Simulation summary

crystal & space group & case & method & remark & result \\
\hline
LaLuCu2Ni2 & P-3m1, trigonal & - & PET-OMat-S (machine-learned potential) & without LO-TO splitting & maximum zone-center phonon frequency (no LO-TO splitting) 221 cm-1 \\
Cu4ScInAl2S4Se4 & C2, monoclinic & under biaxial strain of -1% in the (100) plane & r²SCAN & - & harmonic average of the effective mass of holes over crystal directions 0.634 m₀; strain-induced change in total energy 1.598 meV atom⁻¹; average of the two in-plane principal stresses (tension taken as positive) -1.130 GPa \\
Pd2NiSi4 & C2/m, monoclinic & - & MACE-MPA-0 (machine-learned potential) & without LO-TO splitting & maximum zone-center phonon frequency (no LO-TO splitting) 337 cm-1 \\
ZrGa12 & Fm-3m, cubic & - & DFT-LDA & - & formation energy per atom 0.30 eV per atom \\